Calculated properties

| Compound | Space group | Case | Functional | Result | measured |
|---|---|---|---|---|---|
| La$_{2}$RuPt | Pm$\bar{3}$m, No. 221 | - | r2SCAN | theoretical E$_{gap}$ 0.0 eV | - |
| Ba2CaH6 | I4/mmm | - | r2SCAN | ΔH$_{f}$ -0.6 eV/atom | - |
| TlCdHfF$_{7}$ | Cmcm, No. 63 | - | r2SCAN | magnetization M 0.0 μB/atom | - |
| GaAlAsP | P3m1, No. 156 | (10$\bar{1}$0) facet | HSE06, with the vacuum from r2SCAN+rVV10 | ionization energy I from DFT-HSE06 5.63 eV; HSE06 electron affinity 3.68 eV | - |
| Rb3Cu4Se4 | C2/m | (40-1) surface | PBE | surface energy γ 0.2 J/m² | - |
| KNi$_{3}$Sn$_{5}$ | P6/mmm, No. 191 | - | PBE | magnetization M 0.0 μB/atom | - |
| 0.6-µm-thick GaAs layer doped at 1 × 10¹⁵ cm⁻³ | - | - | diode avalanche simulation with ionisation coefficients from HSE06-matched PBE bands and PBE phonons | V$_{BR}$ 19.9 V | - |
| Tl$_{7}$Sm$_{6}$InSe$_{14}$ | R$\bar{3}$, No. 148 | - | r2SCAN+rVV10 | ΔH$_{f}$ -1.4 eV/atom | - |
| LiSr$_{3}$NbO$_{6}$ | R$\bar{3}$c, No. 167 | - | r2SCAN (on a learned potential's structures, which DFT didn't relax again where its forces were small, with any size correction from that potential's own relaxations) | E$_{m}$(H_i) 0.52 eV | - |
| Ba$_{3}$Sc$_{2}$O$_{5}$I$_{2}$ | I4/mmm, No. 139 | - | r2SCAN, of the electrons alone, at long wavelengths | refractive index (RI) 2.014; birefringence Δn 0.036 | - |
| CaHPO4 | P21 | - | PBEsol | ΔH$_{f}$ -2.5 eV/atom | CaHPO4 (P-1): formation enthalpy = -1814.4 kJ/mol (single crystal, 298 K) |
| CaSc$_{3}$Ge$_{4}$ | Pm, No. 6 | - | the learned potential PET-MAD, at its own relaxed structure and not DFT's | volume V after geometry optimisation with a machine-learned force field 20.27 Å³/atom; formation energy from a machine learning potential at its own optimized geometries -0.809 eV/atom; energy relative to competing phases from a machine-learning potential at its own optimized geometries 58 meV per atom | - |